Computed values

With rev-vdW-DF2, we obtain for the reaction HCOOH* → HCO* + OH* on Ru(0001) precovered with 1.3 PhEt per nm² (1.59 nm² cell, PhEt: ethylbenzene) (remark: this method missed its lab check on clean surfaces' barriers; any barrier to entering the layer is left out) a transition-state level on the energy profile, with the gas-phase reactant as zero of -0.55 eV. Calculations on H2O(a) → OH(a) + H(a) on the Mo(110) surface with a preadsorbed oxygen density of 10.7 atoms/nm² (surface cell area 1.12 nm²) with r²SCAN+rVV10//rev-vdW-DF2 (remark: the same calculation in rev-vdW-DF2 missed its lab check on clean surfaces' barriers; the layer has a lower arrangement that the search missed; counts from the reactant's rearranged layer; any barrier to entering the layer is left out) yield a transition-state level on the energy profile, with the gas-phase reactant as zero of -0.14 eV. With r²SCAN+rVV10//rev-vdW-DF2, we obtain for the reaction Rh(acac)3* → Rh(CH3C(O)CHC(CH2)O)(acac)2* + H* on Rh(111) precovered with 3.8 NH per nm² (1.57 nm² cell, acac: acetylacetonate) (remark: the same calculation in rev-vdW-DF2 missed its lab check on clean surfaces' barriers; any barrier to entering the layer is left out; the slab's lower magnetic state isn't used) a transition-state level on the energy profile, with the gas-phase reactant as zero of -1.78 eV.